Simulation summary

formula; symmetry; case; theory; remark; result
fluorine-terminated rutile SnO2(110) at 9.3 F nm⁻²; -; ligand transfer F* + Hacac → acac* + HF, which hands acac to a top Sn atom (originally bonded to 5 O and 1 F), simulation cell with a 1.29 nm² cross-section parallel to the surface; RPBE//r²SCAN+rVV10; "not checked against measurements; its electronic state is in doubt; sensitive to the slab's thickness"; adsorption energy before reaction (negative if bound) -0.21 eV
monoclinic HfO2; P21/c; Mg on Hf's site next to Ti on Hf's site, net spin 1 μB at charge -1 and 0 μB at charge -2; r²SCAN + one-dimensional multiphonon theory with HSE06 coupling; "one charge is never the lowest (negative U); the host also self-traps holes; from an extrapolated curve; near or past the s-wave limit, so it only shows fast capture; such values missed their lab check badly, and real capture can be far faster"; direct non-radiative multiphonon capture cross-section for holes at 300 K, defect initially in charge state -2 1.8e-13 cm²
Ga-Zn-O in the amorphous phase (Ga:Zn at. ratio 2:1); -; "Ga atom (bonded to 4 O; 3.26 Å from the defect) at an O vacancy holding two H (charge +2; as one H on metal and a hydroxyl; the missing O was bonded to 2 Ga and 1 Zn; nearest metals Ga at 1.8 Å, Ga at 1.9 Å, Zn at 3.2 Å, Ga at 3.4 Å and Ga at 3.5 Å)"; HSE06 on r²SCAN geometries; "such values missed their lab check; a learned potential made the glass"; ⁷¹Ga C_Q -13.3 MHz
2H-MoSe2 (P63/mmc) with Te on 6.25% of the Se sites (2.0×10²¹ cm⁻³); -; bulk layered crystal, periodic array of neutral dopants, at the undoped r2SCAN+rVV10 lattice, no spin-orbit coupling; HSE06 on r²SCAN+rVV10 geometries; not checked against measurements; "doping-induced valence band edge shift (aligned at the host cores) 0.028 eV; spectral weight P_Km(k) of the valence band edge state 98 %; Te share of the VB edge 1.3 %; conduction-band shift ΔE_c relative to the undoped crystal, aligned at the host cores -0.037 eV; Bloch spectral weight of the CB edge 98 %; CBM weight on Te 4.3 %"
(0001)-oriented GaN with NH2 (θ = 0.75) and NH3 (θ = 0.25) preadsorbed on separate top Ga atoms, plus HCl adsorbed at an areal density of 7.6 × 10¹⁴ cm⁻²; -; removal of one surface atom as GaCl3(g), simulation cell with a 1.05 nm² cross-section parallel to the surface; HSE06//r²SCAN+rVV10; "not checked against measurements; a rebuilt layer, which a real surface needn't reach; an upper bound; the polar slab has an unscreened field"; removal energy at the easiest site found, with any ligands taken from the surface 2.61 eV
C vacancy with added 2 H near the interface of SiO2 on the polar faces of 4H-SiC; -; d = 3.8 Å into 4H-SiC, interface 1: SiO2/Si-face 4H-SiC(0001); hybrid DFT (HSE06); "one site in one model; shallow levels aren't counted"; "equilibrium charge state for E_F = E_VBM of 4H-SiC 2 e; stable defect charge in the n-type limit (E_F = E_CBM) of 4H-SiC -2 e"
2H-stacked MoSe2 (P63/mmc) in which osmium substitutes for 4.17% of the molybdenum atoms (impurity density 6.7×10²⁰ cm⁻³); -; bulk layered, fixed cell of the undoped crystal (r2SCAN+rVV10), periodic neutral dopants, C2v site, SOC excluded; HSE06 on r²SCAN+rVV10 geometries; "not checked against measurements; another form is close in energy, and other methods may prefer it; one dopant per cell can't show mixed charge states"; number of free carriers per dopant atom in the host bands 0.00
bond scission in COOH* to give CO* and OH* on ZrSi2(021) with Si termination (axis convention c < a < b); -; -; r²SCAN+rVV10//rev-vdW-DF2; not checked against measurements; surface reaction energy ΔE, each adsorbate in its own cell -0.71 eV
HfZrO4; Pc; Si on Hf's site next to a vacancy of O, on the O site with 2 Hf + 1 Zr neighbours at a mean 2.11 Å, net spin 1 μB at charge +1 and 0 μB at charge 0, in a metastable form at charge +1; DD-r²SCAN; "it has rearranged away from the named sites; one charge is never the lowest (negative U); such values missed their lab check"; "E(q = +1, R_eq of q = 0) − E(q = +1, R_eq of q = +1) 1.45 eV; Huang–Rhys factor in charge state +1, starting from the geometry of charge state 0 44; effective phonon energy ħΩ in charge state +1, along the +1/0 configuration coordinate 29 meV; E(q = 0, R_eq of q = +1) − E(q = 0, R_eq of q = 0) 1.53 eV; Huang–Rhys factor in charge state 0, starting from the geometry of charge state +1 41; effective phonon energy ħΩ in charge state 0, along the +1/0 configuration coordinate 33 meV"
Ga-Zn-O in the amorphous phase (Ga:Zn at. ratio 1:1); -; "O atom (bonded to 2 Ga and 1 Zn; 2.86 Å from the defect) at an O vacancy (charge 0; the missing O was bonded to 2 Ga and 1 Zn; nearest metals Ga at 1.4 Å, Zn at 1.8 Å, Ga at 2.0 Å, Zn at 3.1 Å and Zn at 3.2 Å)"; DFT (r2SCAN); "not checked against measurements; a learned potential made the glass; with the core hole its sign may differ"; "ΔE_B(O 1s, initial state) with respect to the pristine-film O average -0.46 eV; initial-state oxygen 1s core-electron binding energy minus that of the same atom without the defect -0.01 eV"
InAs(110) clean surface; -; reaction NH3 → NH2* + H* (dissociative adsorption), cell cross-section 1.57 nm² parallel to the surface; transition-state theory on HSE06-D3(BJ)//r²SCAN+rVV10; r2SCAN+rVV10 missed its lab check on barriers; "base-10 logarithm of the per-site rate (s⁻¹, per free site) of barrier crossing from the gas at 1 Torr and 300 °C -5.6; base-10 logarithm of the per-site rate (s⁻¹, per free site) of barrier crossing from the gas at 1 Torr and 400 °C -4.3; common logarithm of the rate constant in s⁻¹ for the adsorbed reactant to cross the barrier at 100 °C -14.1; common logarithm of the rate constant in s⁻¹ for the adsorbed reactant to cross the barrier at 200 °C -8.4; common logarithm of the rate constant in s⁻¹ for the adsorbed reactant to cross the barrier at 300 °C -4.6; common logarithm of the rate constant in s⁻¹ for the adsorbed reactant to cross the barrier at 400 °C -1.9"
ruthenium aluminide (RuAl); Pm-3m, cubic; random distribution of aluminum vacancies, starting from ferromagnetic order, with defects on 12% of aluminum positions, or 6.1 out of 100 sites in the crystal; r²SCAN on PBEsol geometries; "this functional tends to overestimate metals' moments; relaxed without spin"; "average local moment magnitude 0.07 μB; max. abs. site magnetic moment 0.90 μB"
pristine tungsten (110) substrate; -; "F atom (bonded to B, and to W of the surface; one of 3 alike) of intact adsorbed BF3, θ = 0.88 nm⁻²"; RPBE ΔSCF on r²SCAN+rVV10 geometries; not checked against measurements; F 1s binding energy shift relative to F bonded to B in gas-phase BF3 (work function of the adsorbate-free surface added) -3.89 eV
amorphous In-Ga oxide (In:Ga = 3:1); -; "O atom (bonded to 3 In and 1 Ga; 3.99 Å from the defect) at an O vacancy holding one H (charge +1; as H on metal; the missing O was bonded to 3 In and 1 Ga; nearest metals Ga at 2.0 Å, In at 2.1 Å, In at 2.2 Å, In at 2.4 Å and In at 3.6 Å)"; DFT (r2SCAN); "not checked against measurements; a learned potential made the glass; without the cell's charged background, about 0.2 eV higher per unit of positive charge; with the core hole its sign may differ"; "ΔE_B(O 1s, initial state) with respect to the pristine-film O average -0.21 eV; initial-state oxygen 1s core-electron binding energy minus that of the same atom without the defect -0.01 eV"
hydroxylated bixbyite In2O3(111), with 3.4 bridging OH per nm²; -; etch step *In + *OH + HF(g) + NH3(g) → *In-F + H2O(g) + NH3(g) (HF turning OH into H2O, with NH3 as the proton's relay), 1.78 nm² cell; HSE06-D3(BJ)//r²SCAN+rVV10; not checked against measurements; "E_coads (both molecules before reaction, negative when bound) -2.01 eV; reaction energy ΔE_r (free reactants → free products) 0.10 eV; ΔE_rxn (separated reactants → separated products, best site found) -0.38 eV; E(adsorbed products) − E(separated reactants) -1.70 eV"
a-InGaZnO (In:Ga:Zn = 1:1:2); -; "O atom (bonded to 1 In, 1 Ga and 1 Zn; 2.00 Å from the defect) at interstitial H (charge +1; as a hydroxyl; nearest metals Ga at 2.5 Å, In at 2.6 Å, In at 2.7 Å, Ga at 2.9 Å and Zn at 3.0 Å)"; DFT (r2SCAN); "not checked against measurements; a learned potential made the glass; without the cell's charged background, about 0.2 eV higher per unit of positive charge; with the core hole its sign may differ"; "ΔE_B(O 1s, initial state) with respect to the pristine-film O average 0.12 eV; initial-state oxygen 1s core-electron binding energy minus that of the same atom without the defect 0.21 eV"
antipolar orthorhombic (Pbca) HfO2 with Sr on 6.25% of the cation sites and compensating vacancies on 3.12% of the O sites; -; clamped to the polar phase's (001) plane at 0% biaxial strain, in its own lowest orientation, one quasi-random Hf30Sr2O62 cell; DFT (PBEsol); not checked against measurements; energy referenced to the polar Pca21 film -26.5 meV per formula unit
boron nitride (BN); F-43m, cubic; primary knock-on boron atom, [0.27 -0.77 1] knock-on in a 184-atom cell at 0 K, 4-fold coordinated by N, launched 48° from the vector to a bonded neighbour, initial line of flight passing 0.6 Å from the B atom 2.5 Å ahead; r²SCAN molecular dynamics; -; "maximum excursion d_max of the primary knock-on atom (PKA) following a recoil of 11.9 eV 1.30 Å; maximum excursion d_max of the primary knock-on atom (PKA) following a recoil of 14.3 eV 1.50 Å; maximum excursion d_max of the primary knock-on atom (PKA) following a recoil of 17.2 eV 1.72 Å; maximum excursion d_max of the primary knock-on atom (PKA) following a recoil of 20.6 eV 1.95 Å; maximum excursion d_max of the primary knock-on atom (PKA) following a recoil of 24.8 eV 2.41 Å; maximum excursion d_max of the primary knock-on atom (PKA) following a recoil of 27.1 eV 2.74 Å"
an extra Sb atom in amorphous La2O3; -; charge +1, Fermi level at mid-gap, mean over cells' lowest sites; r²SCAN+rVV10 on r²SCAN geometries; "not checked against measurements; a learned potential made the glass; the glass settled further in some cells"; "solution energy referenced to bulk Sb -0.08 eV; solution energy relative to a free antimony atom -2.87 eV"
tantalum hemicarbide (Ta2C); P-3m1, trigonal; boron at an interstitial site (B_i), competing low-energy geometry, B_C plus the kicked-out C in an off-lattice position, B coordination: 6 Ta + 1 C, d(B–nearest ideal C site) = 0.11 Å; RPBE on rescaled r²SCAN geometries; not checked against measurements; ZPE-uncorrected site energy measured from the r2SCAN-preferred boron site (coordination of 6 Ta and 2 C) 0.09 eV
amorphous SiO2 surface with 1.4 free OH/nm²; -; "etch step (*O)SiF3 + H2O(g) → *OH + SiF3(OH)(g) (H2O breaking the last Si-O back bond; once the site has reacted with 2 HF), initial d(Si-F) = 1.56, 1.57, 1.58 Å and d(Si-O) = 1.59 Å at the reacting Si, 1.59 Å bond broken, cell area 1.45 nm²"; HSE06-D3(BJ)//r²SCAN+rVV10; "one patch of a glass that a learned potential made; one site of one small amorphous model; the surface is metastable, as it has a lower form"; "calculated E_g of the thin slab before reaction, surface states included 6.79 eV; E_HOMO − E_vac of the slab before reaction -8.91 eV; vacuum-aligned LUMO level of the starting slab -2.13 eV; calculated gap between the highest occupied and lowest unoccupied levels of the thin slab at the TS, including surface states 6.90 eV; calculated E_LUMO − E_HOMO of the reacted thin slab (surface states counted, any gas product removed) 6.75 eV; highest occupied energy level of the slab relative to vacuum after the reaction step and removal of any gaseous product -8.75 eV"
reaction Cu(dmap)2* → Cu(CH3N(CH3)CH2CH(CH2)O)(dmap)* + H* on Al-terminated θ-CuAl2(001) precovered with 21.9 Cu per nm²; -; 1.83 nm² cell, dmap: 1-dimethylamino-2-propoxide; optB88-vdW//rev-vdW-DF2; "the same calculation in rev-vdW-DF2 missed its lab check on clean surfaces' barriers; the layer has a lower arrangement that the search missed; the surface itself rearranges; the layer is metastable; the clean surface was searched harder than the layer"; change in transition-state energy from the clean surface, with both energies relative to the gas 0.64 eV
a-InGaZnO (In:Ga:Zn = 1:2:1); -; "O atom (bonded to 1 In, 1 Ga and 1 Zn; 3.97 Å from the defect) at an O vacancy holding one H (charge +1; as H on metal; the missing O was bonded to 2 In and 1 Ga; nearest metals Ga at 1.9 Å, In at 2.3 Å, In at 2.3 Å, Zn at 3.0 Å and In at 3.7 Å)"; DFT (r2SCAN); "not checked against measurements; a learned potential made the glass; without the cell's charged background, about 0.2 eV higher per unit of positive charge; with the core hole its sign may differ"; "ΔE_B(O 1s, initial state) with respect to the pristine-film O average -0.17 eV; initial-state oxygen 1s core-electron binding energy minus that of the same atom without the defect -0.01 eV"
In-Ga-O in the amorphous phase (In:Ga at. ratio 1:5); -; "O atom (bonded to 1 In and 2 Ga; 3.11 Å from the defect) at interstitial H (charge -1; as a hydroxyl; nearest metals Ga at 2.6 Å, In at 2.7 Å, Ga at 2.8 Å, Ga at 3.1 Å and Ga at 3.2 Å)"; DFT (r2SCAN); "such values missed their lab check; a learned potential made the glass; metals trap two of the electrons, and in HSE06 such forms are almost never as stable as charge +1; includes a lasting rearrangement of the glass"; "electric quadrupole coupling constant C_Q of the O-17 nucleus 4.34 MHz; EFG tensor asymmetry 0.68"
an O vacancy in amorphous In-Ga-Zn oxide (In:Ga:Zn = 10:1:1); -; 177-atom sample no. 1; DD-PBE0; "a learned potential made the glass; not checked against measurements"; +2/0 transition level depth below the conduction band edge, from the global-minimum site of each charge state -0.41 eV
AbC CbA-stacked ZrSSe/ZrSe2 heterobilayer with ZrSSe on top, ordered S-Zr-Se from the bottom; -; site order bottom to top, uppercase = anion, coherently strained layers; rev-vdW-DF2; not checked against measurements; electrostatic potential step Δφ across the slab (vacuum above minus below) -86.2 mV
β-gallium oxide; C2/m, monoclinic; iron dopant on a gallium site neighboring a beryllium dopant on a gallium site (Fe_Ga–Be_Ga), most favourable atomic arrangement for each defect charge; DFT (r2SCAN); "the supercell may bias an open shell's anisotropy; not checked against measurements"; "linear strain dependence of the formation energy under in-plane biaxial tension on (001), defect charge -1, Fermi level pinned at the valence band edge 73 meV/%; dE^f/dε under [100] uniaxial tension, charge state -1, E_F = E_V 0 meV/%"
Ti substituting for Si at the coincidence interface of C54 TiSi2(001) with N-terminated TiN(111); -; one antisite atom per 1.38 nm², matched at 7:19 surface cells, rotated by 4.2°, TiN strained by -3.1% and -3.6%, with a the shortest axis and c the longest; DFT (PBEsol); "not checked against measurements; an idealized interface, with no sites tried inside the TiN"; lowest segregation energy, referenced to a substitutional site in bulk TiSi2 (negative values favour segregation) -3.51 eV
Ti; P63/mmc; cleavage on the (10-11) plane; DFT (r2SCAN); "this method missed its lab check; in r2SCAN the structure is unstable, or nearly so, even before it's strained; r2SCAN probably overstates the clean faces' magnetism; leaves out plastic flow and lattice trapping"; "Griffith fracture toughness K_Ic (min. over crack front orientations) 0.77 MPa m^0.5; mode I critical stress intensity factor from the Griffith criterion, maximized over crack-front directions 0.78 MPa m^0.5"
Li2Sn5; P4/mbm, tetragonal; after r2SCAN structural relaxation; r²SCAN+SOC + Boltzmann transport with a constant mean free path; not checked against measurements; "relative resistivity change in a transverse magnetic field (orbital effect, averaged over three axes, B times mean free path of 100 T nm) 8.3 %; relative resistivity change in a transverse magnetic field (orbital effect, averaged over three axes, B times mean free path of 1000 T nm) 150 %; longitudinal orbital MR (three-axis average, field × mean free path = 100 T nm) 3.2 %; longitudinal orbital MR (three-axis average, field × mean free path = 1000 T nm) 39 %"
2H-MoS2; P63/mmc; N on S's site next to W on Mo's site, 2H polytype, at the measured lattice, charge -1, atom: N with 1 W at 2.01 Å and 2 Mo at 2.03 Å, part of the defect; HSE06 ΔSCF on r²SCAN geometries; such values missed their lab check; N 1s core-level shift with respect to N_S in the -1 charge state 0.00 eV
amorphous In-Zn oxide (In:Zn = 1:2); -; "O atom (bonded to 1 In and 2 Zn; 3.84 Å from the defect) at interstitial H (charge -1; as H on metal; nearest metals Zn at 1.6 Å, In at 1.8 Å, Zn at 2.4 Å, Zn at 2.9 Å and Zn at 3.1 Å)"; HSE06 on r²SCAN geometries; "such values missed their lab check; a learned potential made the glass; usually not the lowest form at this charge"; electric quadrupole coupling constant C_Q of the O-17 nucleus 5.66 MHz